[SevenNet-l3i5 (machine-learned potential)] Ca2Ag3Ga [R-3m]: Hill-averaged shear modulus G_H = 20.18 GPa, Hill-averaged Young's modulus = 54.18 GPa, elastic modulus C11 = 89.96 GPa, elastic modulus C12 = 44.96 GPa, elastic modulus C13 = 39.26 GPa, elastic modulus C33 = 89.57 GPa
[SevenNet-l3i5 (machine-learned potential)] Sr4Bi3SbO14 [C2/m]: Hill-averaged shear modulus G_H = 59.69 GPa, Hill-averaged Young's modulus = 149.7 GPa, ν_VRH = 0.254, longitudinal acoustic velocity (polycrystalline average) = 5.283 km s⁻¹, v_t (polycrystal) = 3.033 km s⁻¹, Debye temperature Θ_D from the average sound velocity = 403.2 K
[PET-OMat-S (machine-learned potential)] CoFe [P-3m1]: Hill-averaged shear modulus G_H = 88.01 GPa, Hill-averaged Young's modulus = 226.5 GPa, elastic modulus C11 = 322.5 GPa, elastic modulus C12 = 121.4 GPa, elastic modulus C13 = 90.53 GPa, elastic modulus C33 = 342.2 GPa
[MACE-MPA-0 (machine-learned potential)] Nb2Ni2In [P4/mbm]: Hill-averaged shear modulus G_H = 58.77 GPa, Hill-averaged Young's modulus = 157.9 GPa, elastic modulus C11 = 229.4 GPa, elastic modulus C12 = 114.9 GPa, elastic modulus C13 = 151.5 GPa, elastic modulus C33 = 216.4 GPa
[MACE-MPA-0 (machine-learned potential)] In2Al5As6Bi [R3m]: Hill-averaged shear modulus G_H = 20.80 GPa, Hill-averaged Young's modulus = 56.11 GPa, elastic modulus C11 = 95.84 GPa, elastic modulus C12 = 45.35 GPa, elastic modulus C13 = 43.13 GPa, elastic modulus C33 = 101.9 GPa
[MACE-MPA-0 (machine-learned potential)] V5ReRu4 [P4/mmm]: Hill-averaged shear modulus G_H = 72.28 GPa, Hill-averaged Young's modulus = 196.4 GPa, elastic modulus C11 = 293.7 GPa, elastic modulus C12 = 212.2 GPa, elastic modulus C13 = 198.1 GPa, elastic modulus C33 = 285.4 GPa
[PET-OMat-S (machine-learned potential)] Pt3Mn4 [R3] (remark: not the ground state): Hill-averaged shear modulus G_H = 55.03 GPa, Hill-averaged Young's modulus = 153.7 GPa, elastic modulus C11 = 338.3 GPa, elastic modulus C12 = 227.0 GPa, elastic modulus C13 = 181.0 GPa, elastic modulus C33 = 370.8 GPa
[PET-OMat-S (machine-learned potential)] V2Pt3Zn [P4/mmm]: Hill-averaged shear modulus G_H = 98.47 GPa, Hill-averaged Young's modulus = 254.6 GPa, elastic modulus C11 = 409.0 GPa, elastic modulus C12 = 81.29 GPa, elastic modulus C13 = 141.2 GPa, elastic modulus C33 = 303.3 GPa